ordered HfW₀.₅Mo₀.₅N₂ [C2/m], [010] axis strained uniaxially by -1.2%; r²SCAN; lattice parameter a 12.69 Å; unit-cell parameter b 2.907 Å; c 5.117 Å; volumetric mass density 13.31 g cm⁻³; mean distance to the closest neighbouring atom 2.213 Å; shortest bond length from N to its first coordination sphere 2.198 Å
K₂PtSSe [Pmmm], (001) biaxial strain, ε = -0.8%; LDA; lattice parameter a 3.622 Å; unit-cell parameter b 6.957 Å; c 9.385 Å; volumetric mass density 5.397 g cm⁻³; mean distance to the closest neighbouring atom 2.714 Å; shortest bond length from Pt to its first coordination sphere 2.358 Å